Calculated properties

When BaCuNiP4 (I-4m2) is calculated with PET-OMat-S (machine-learned potential), the ΔE_mix vs. I4/mmm BaNi2P4 and I4/mmm BaCu2P4 is -0.616 meV/atom.